TASK run on Ga DB (N_3 back-bonds) with added Br, Si3N4 on polar GaN, near-interface, in the GaN, 0.6 Å away from interface 1 with Si3N4, gallium face (0001) (remark: one site in one model; a metastable level in HSE06; the glass itself may hold the carrier; a lower structure may be missing; the passivant also bonds to other atoms; the carrier is trapped on other atoms nearby; the same calculation in HSE06 missed its lab check) finished: ε(+1/0) − E_VBM, GaN = 0.20 eV
TASK run on N on O's site near the interface of Al2O3 on GaN(0001), 1.8 Å into the amorphous Al2O3 from interface 2, the N face, (000-1), of GaN against Al2O3, at a site bonded to 3 Al (remark: one site in one model; one charge is only metastable; the glass itself may hold the carrier; includes a wider rearrangement of the stack; the same calculation in HSE06 missed its lab check) finished: ε(+3/+2) − E_VBM, GaN = -0.96 eV, ε(+2/+1) − E_VBM, GaN = -0.05 eV, ε(+2/0) − E_VBM, GaN = -0.15 eV
DFT (r2SCAN) run on V_Ga near the Al2SiO5/(0001)-oriented GaN interface, 4.1 Å into GaN from interface 2, N-polarity (000-1) face of GaN touching Al2SiO5, 4 bonds to N (remark: one site in one model; a metastable level in HSE06; the same calculation in HSE06 missed its lab check) finished: ε(+1/0) − E_VBM, GaN = 0.49 eV
TASK run on an O vacancy near the interface of HfO2 on GaN(0001), 0.8 Å into the amorphous HfO2 from interface 1, the Ga face, (0001), of GaN against HfO2, at a site bonded to 1 Ga + 2 Hf (remark: one site in one model; one charge is only metastable; the glass itself may hold the carrier; the same calculation in HSE06 missed its lab check) finished: ε(-1/-2) − E_VBM, GaN = 4.04 eV
DFT (r2SCAN) run on N vacancy near the SiO2/GaN interface, polar faces of GaN, 3.2 Å into GaN from interface 2, N-polarity (000-1) face of GaN touching SiO2, 4 bonds to Ga (remark: one site in one model; one charge is only metastable; the same calculation in HSE06 missed its lab check) finished: ε(+1/0) − E_VBM, GaN = 2.37 eV
TASK run on near-interface H interstitial at coherently strained Al0.5Ga0.5N on GaN(0001), 2.4 Å into the Al0.5Ga0.5N from interface 1, the Ga face, (0001), of GaN against Al0.5Ga0.5N, bonded to 1 N at charge +1, bonded to 1 Al + 2 Ga at charge -1 (remark: one site in one model; a metastable level in HSE06; the same calculation in HSE06 missed its lab check) finished: ε(0/-1) − E_VBM, GaN = 1.34 eV
HISS run on gallium vacancy near the heterointerface of pseudomorphic Al0.25Ga0.75N grown on GaN(0001), 4.2 Å into GaN from interface 2, N-polarity (000-1) face of GaN touching Al0.25Ga0.75N, 4 bonds to N (remark: one site in one model; a metastable level in HSE06; a broken-symmetry spin state; the same calculation in HSE06 missed its lab check) finished: ε(+1/0) − E_VBM, GaN = 1.31 eV